DFT results

Calculations on Au6 Cu1 Ni1 (I4/mmm) with r²SCAN yield a L* (CIELAB colour) of 85, a CIELAB a* of 2, a CIELAB b* of 8 and a colour coordinate C* (CIELAB) of 9. With r²SCAN, we obtain for MgZrIr2 (P4/mmm) a L* (CIELAB colour) of 80, a CIELAB a* of -1, a CIELAB b* of 9 and a colour coordinate C* (CIELAB) of 9. With r²SCAN, we obtain for Al3 Ba2 Pd2 (C2/m) a L* (CIELAB colour) of 76, a CIELAB a* of 1, a CIELAB b* of 6 and a colour coordinate C* (CIELAB) of 6. Calculations on Ni1 Pd1 Se4 (P2/m) with r2SCAN+rVV10 yield a L* (CIELAB colour) of 85, a CIELAB a* of -2, a CIELAB b* of 2 and a colour coordinate C* (CIELAB) of 2. With r²SCAN, we obtain for Y6Mg2C (C2/m) a L* (CIELAB colour) of 74, a CIELAB a* of -2, a CIELAB b* of 9 and a colour coordinate C* (CIELAB) of 9. Calculations on Al1 Cr4 Mo1 (F-43m) with r²SCAN yield a L* (CIELAB colour) of 84, a CIELAB a* of -3, a CIELAB b* of 0.00 and a colour coordinate C* (CIELAB) of 3. With r²SCAN, we obtain for As1 Ce1 N1 Rh1 (P4/nmm) a L* (CIELAB colour) of 74, a CIELAB a* of -1, a CIELAB b* of 9 and a colour coordinate C* (CIELAB) of 9. Calculations on Al4 Cu1 Ni3 (P4/mmm) with r²SCAN yield a L* (CIELAB colour) of 77, a CIELAB a* of -9, a CIELAB b* of -2 and a colour coordinate C* (CIELAB) of 9. With r²SCAN, we obtain for Ag15 Al4 Sn1 (P4/mmm) a L* (CIELAB colour) of 91, a CIELAB a* of -2, a CIELAB b* of 13 and a colour coordinate C* (CIELAB) of 13. With r²SCAN, we obtain for Pt7 Rh1 (Fm-3m) a L* (CIELAB colour) of 90, a CIELAB a* of -1, a CIELAB b* of 3 and a colour coordinate C* (CIELAB) of 3. Calculations on Ga1 Mn2 W1 (Fm-3m) with r²SCAN yield a L* (CIELAB colour) of 74, a CIELAB a* of 1, a CIELAB b* of -2 and a colour coordinate C* (CIELAB) of 3. Calculations on Ag1 Ge3 Pt4 Y2 (P-4m2) with r²SCAN yield a L* (CIELAB colour) of 70, a CIELAB a* of 6, a CIELAB b* of 0.00 and a colour coordinate C* (CIELAB) of 6. Calculations on Pt2 Sb1 Te3 (P-3m1) with r2SCAN+rVV10 yield a L* (CIELAB colour) of 82, a CIELAB a* of -2, a CIELAB b* of 0.00 and a colour coordinate C* (CIELAB) of 2. With r²SCAN, we obtain for Mg2 Pd1 Pt9 (P4/mmm) a L* (CIELAB colour) of 87, a CIELAB a* of -2, a CIELAB b* of 6 and a colour coordinate C* (CIELAB) of 6. With r²SCAN, we obtain for Ga3 Ni4 Sc2 (Cmce) a L* (CIELAB colour) of 78, a CIELAB a* of 2, a CIELAB b* of 6 and a colour coordinate C* (CIELAB) of 6. Calculations on SrCuAlSi2 (I-4m2) with r²SCAN yield a L* (CIELAB colour) of 75, a CIELAB a* of -2, a CIELAB b* of -5 and a colour coordinate C* (CIELAB) of 5.